Calculated properties

amorphous InGaZnO4 (cooled at 270 K/ps), O atom (bonded to 1 In and 2 Ga at 1.82 to 2.09 Å), defect-free, quenched sample 6
functional: LAK on r²SCAN geometries
remark: such values missed their lab check; a learned potential made the glass
¹⁷O quadrupole coupling constant (C_Q): 4.87 MHz